{"compound": "antiparallel bilayer of CdI2-type ZnBr2 on GaSe in AbbA AcB stacking", "system": "bottom-up stacking notation, uppercase anions, strained into a commensurate 1×1 cell", "method": "r2SCAN+rVV10", "remark": "not checked against measurements", "E − E(AbbA BaC) [meV per unit cell]": 58.81, "spacing of the atomic planes bounding the van der Waals gap [Å]": 3.917, "change in electrostatic potential from the bottom vacuum to the top vacuum [mV]": 25.8}